rev-vdW-DF2 gives adsorbed Rh(c-CCHCHCHCH)(CH2CHCHCH2) on Rh(211) a shortest adsorbate-surface Rh-Rh bond length of 2.60 Å, a shortest interfacial C–Rh bond, adsorbate C to surface Rh of 2.12 Å, a length of the longest C-C bond within the adsorbed species of 1.49 Å and a largest Rh-C bond length inside the adsorbate of 2.20 Å.